We ran revPBE on Ca$_2$Zn$_3$Si in R$\bar{3}$m, no. 166 (on the lattice of Ca2Hg3Si) and found that its average DOS within approximately ±0.2 eV of the Fermi level is 0.594 states/eV per atom.